Computed values

With HSE06, we obtain for the (11-20) surface of Li2TeF6 (P-31m) (10.1 Å film) (remark: doubtful: it includes the strain energy of another functional's geometry) a γ$_{surf}$ of -0.01 J/m^2.
With PET-OMat-S (machine-learned potential), we obtain for a (11$\bar{2}$0) slab of HfZrN (P3m1) (d$_{slab}$ = 11.3 Å) a γ$_{surf}$ of 1.92 J/m^2.
With PBEsol, we obtain for a (0 0 1) slab of ScHfZr$_{2}$ (Pnma) (d$_{slab}$ = 12.8 Å) a γ$_{surf}$ of 1.93 J/m^2.
With PET-OMat-S (machine-learned potential), we obtain for a (1 1 0) slab of TiTaMo$_{2}$ (P4mm) (d$_{slab}$ = 6.7 Å) a γ$_{surf}$ of 2.36 J/m^2.
Calculations on the (110) surface of Sc2NiIn (P4/mmm) (4.5 Å film) with PBEsol yield a γ$_{surf}$ of 1.20 J/m^2.
With HSE06, we obtain for a (1 1 0) slab of TiRuRhZn (P4mm) (d$_{slab}$ = 4.3 Å) (remark: doubtful: it includes the strain energy of another functional's geometry) a γ$_{surf}$ of 2.27 J/m^2.
With MS1, we obtain for a (11$\bar{2}$0) slab of Ta$_{2}$CN (P$\bar{6}$m2) (d$_{slab}$ = 5.9 Å) (remark: doubtful: it includes the strain energy of another functional's geometry) a γ$_{surf}$ of 2.85 J/m^2.
With BEEF-vdW, we obtain for the (010) surface of SrZrPdTe3 (P21/m) (4.1 Å film) (remark: doubtful: it includes the strain energy of another functional's geometry) a γ$_{surf}$ of 0.43 J/m^2.